DFT results

crystal & space group & case & theory & result \\
\hline
cubic Mn3Co8Si5 & Pm-3m, No. 221 & neutral Mn-site vacancy & r2SCAN & total magnetic moment difference (cell with one vacancy minus perfect cell) -6.48 μ_B \\
phe-beryllium phosphorus nitride & - & - & HSE06 & theoretical VBM–CBM gap 5.6 eV \\
(0001)-oriented rhombohedral Nb2CBi2 surface & R-3m, No. 166 & - & r²SCAN+rVV10 & surface energy γ 0.2 J/m2 \\
cubic CoSnGe & F-43m, No. 216 & H in an interstitial position & r2SCAN & binding energy of a single interstitial H atom -0.60 eV; ΔV_rel(H_i) 3.8 Å^3; H-induced change in net cell magnetic moment (one atom added) 0.00 μ_B \\